First-principles data

## Rb2ZrBr4F2 [C2/m]
r²SCAN+rVV10 shifted to the HSE06 gap results
real part of the refractive index at 589 nm with the electric field 11° off the a axis: 1.68
index of refraction along b at a wavelength of 589 nm: 1.85
refractive index at 589 nm at 52° to the c axis: 1.86

## Rb2TiSe3 [Cmcm]
r²SCAN+rVV10 shifted to the HSE06 gap results
refractive index n_a at 589 nm: 2.41
index of refraction along b at a wavelength of 589 nm: 2.56
refractive index n_c at 589 nm: 2.10

## Nb2Ca4O9 [#1]
r²SCAN shifted to the HSE06 gap results
real part of the refractive index at 589 nm with the electric field 56° off the a axis: 2.05
refractive index at 589 nm at 51° to the c axis: 2.08
refractive index at 589 nm at 42° to the c axis: 2.10

## GaYBa2S5 [#2]
r²SCAN+rVV10 shifted to the HSE06 gap results
refractive index at 589 nm at 48° to the c axis: 2.32
real part of the refractive index at 589 nm with the electric field 32° off the a axis: 2.33
index of refraction along b at a wavelength of 589 nm: 2.37

## Mo3FeS4 [#2]
r²SCAN shifted to the HSE06 gap results
refractive index n at 37° from [010] (λ = 589 nm): 3.41
refractive index at 589 nm at 21° to the c axis: 4.13
real part of the refractive index at 589 nm with the electric field 16° off the a axis: 4.35

## NiMn2Ti3(PO4)6 [R3]
r²SCAN+U shifted to the HSE06 gap results
ordinary refractive index at 589 nm: 1.85
refractive index n_c at 589 nm: 1.88

## RuCo3La4O12 [#2]
r²SCAN+U shifted to the HSE06 gap results
refractive index at 589 nm at 24° to the c axis: 2.44
refractive index n at 38° from [010] (λ = 589 nm): 2.65
real part of the refractive index at 589 nm with the electric field 42° off the a axis: 2.87

## LaTaON2 [P21/c]
r²SCAN shifted to the HSE06 gap results
refractive index n_a at 589 nm: 2.85
index of refraction along b at a wavelength of 589 nm: 3.02
refractive index n_c at 589 nm: 3.30

## VNpKCl6 [#163]
r²SCAN+U+rVV10 shifted to the HSE06 gap results
ordinary refractive index at 589 nm: 1.73
refractive index n_c at 589 nm: 1.68

## GaScBi2O6 [#14]
r²SCAN shifted to the HSE06 gap + spin-orbit coupling results
index of refraction along b at a wavelength of 589 nm: 2.58
refractive index at 589 nm for light polarized nearly perpendicular to the ab plane: 2.63
real part of the refractive index at 589 nm with the electric field 8° off the a axis: 2.65

## MoTmO4F [#14]
r²SCAN shifted to the HSE06 gap results
refractive index at 589 nm at 25° to the c axis: 1.97
real part of the refractive index at 589 nm with the electric field 49° off the a axis: 2.02
index of refraction along b at a wavelength of 589 nm: 2.04

## Sr6PN2Cl3 [#12]
r²SCAN+rVV10 shifted to the HSE06 gap results
index of refraction at 589 nm for light polarized perpendicular to the ab-plane: 2.26
index of refraction along b at a wavelength of 589 nm: 2.30
refractive index n_a at 589 nm: 2.30